reaction Ta(Cp)* → Ta* + (Cp)* on Si-terminated TaSi2(10-12) by RPBE//rev-vdW-DF2 (remark: this method puts whole depositions too far uphill) -> reaction energy (each species adsorbed separately) 2.67 eV
wurtzite-structure AlN containing 33.3 at.% calcium and 16.7 at.% vanadium relative to total cations, zero stress, one Al24Ca16V8N48 special quasirandom structure (SQS) by HSE06 (remark: this method missed its lab check) -> theoretical band gap (counting any defect levels) 1.97 eV